ScCrRh4Ga2 [P4/mmm] by DFT (r2SCAN) => compression modulus 193 GPa